First-principles data

## RbSbS2 (space group P-1)
r2SCAN and r2SCAN+rVV10 results
highest polar longitudinal optical phonon frequency: 365 cm⁻¹

## N₃ScW (space group P2₁/m, #11), absolute temperature 600 K
DFT (r2SCAN) results
κ_L: 5.8 W/m·K
isotopically pure lattice thermal conductivity: 5.8 W/m·K
phonon thermal conductivity for a grain size of 100 nm: 4.4 W/m·K
lattice component of thermal diffusivity: 2.1 mm²/s
C_V/V: 2.76 MJ/(m³ K)
anharmonic phonon linewidth as a percentage of phonon frequency (weighted by heat capacity): 3.6

## MgNTi₃ (space group Pm3̄m, #221)
DFT (r2SCAN) results
average frequency weighted by the Mg partial VDOS: 283 cm⁻¹
average frequency weighted by the Ti partial VDOS: 223 cm⁻¹
average frequency weighted by the N partial VDOS: 507 cm⁻¹

## CoTa₂ (space group I4/mcm, #140), absolute temperature 600 K
DFT (r2SCAN) results
third-order force as a percentage of the second-order force for classical thermal displacements: 16
percentage share of four-phonon interactions in the scattering of heat-conducting phonons: 9
coherence contribution to lattice thermal conductivity in percent: 1

## YSeS (space group Immm)
r2SCAN + SOC results
remark: The undoped crystal's own electrons and holes change the coefficient by 10 μV/K or more up to 10¹⁸ per cm³ at 600 K and up to 10²⁰ at 900 K, and the second set's often at heavier doping and lower temperature too. Those values, of which some even have their sign reversed, hang on the gap, and on giving electrons and holes the same relaxation time. r2SCAN usually makes a gap too narrow. HSE06 gives these bands a gap of 1.24 eV
Seebeck coefficient S of the undoped material at 600 K: -495 μV K⁻¹
Seebeck coefficient S of the undoped material at 900 K: -360 μV K⁻¹

## cobalt hydroxybromide (Co₂(OH)₃Br) (space group C2/m, #12)
r2SCAN+U results
volume: 11.5 A^3/atom

## BaAgScS3 (space group P21/m), at 300 K
DFT (r2SCAN) results
phononic part of the thermal conductivity for heat flow along the crystallographic a axis: 1.0 W/m·K
lattice thermal conductivity along [010]: 1.8 W/m·K
LTC along the c-axis: 1.2 W/m·K

## scheelite-type lanthanum arsenate, holes in the valence band
r2SCAN + SOC results
remark: The holes are so heavy that they may hop rather than move in bands, which the calculation assumes
absolute Seebeck coefficient S(T = 600 K) at doping level N = 1e+18 cm⁻³: 881 μV K⁻¹
absolute Seebeck coefficient S(T = 600 K) at doping level N = 1e+19 cm⁻³: 683 μV K⁻¹
absolute Seebeck coefficient S(T = 600 K) at doping level N = 1e+20 cm⁻³: 485 μV K⁻¹
absolute Seebeck coefficient S(T = 600 K) at doping level N = 1e+21 cm⁻³: 287 μV K⁻¹